Computed values

Pt at an Ta site in a-TaC, mean over sites | PBEsol on r²SCAN geometries (remark: not checked against measurements; a learned potential made the glass; some hops don't start from their lowest state; only 2 sites gave a value; sites were chosen for an easy hop of the host's atom) | vacancy binding energy, Eb, with a neighbouring Ta vacancy (positive if attractive) -0.17 eV
Zr on Ta's site in amorphous TaB2, mean over sites | RPBE on r²SCAN geometries (remark: not checked against measurements; a learned potential made the glass; sites were chosen for an easy hop of the host's atom) | vacancy binding energy, Eb, with a neighbouring Ta vacancy (positive if attractive) 0.18 eV | migration barrier into a neighboring Ta vacancy 1.70 eV | activation energy of the vacancy hop relative to that of Ta itself (difference in barriers minus vacancy binding) -0.31 eV
Pt at an Ta site in a-Ru50Ta50, mean over sites | r²SCAN (remark: not checked against measurements; a learned potential made the glass; only 2 sites gave a value; sites were chosen for an easy hop of the host's atom) | vacancy binding energy, Eb, with a neighbouring Ta vacancy (positive if attractive) 0.04 eV | migration barrier into a neighboring Ta vacancy 1.25 eV
Ag at an Ta site in a-Ta39Al14N47, mean over sites | PBEsol on r²SCAN geometries (remark: not checked against measurements; a learned potential made the glass; some hops differ from the host atom's; some hops don't start from their lowest state; only 2 sites gave a value; sites were chosen for an easy hop of the host's atom) | vacancy binding energy, Eb, with a neighbouring Ta vacancy (positive if attractive) -0.33 eV | activation energy of the vacancy hop relative to that of Ta itself (difference in barriers minus vacancy binding) -1.08 eV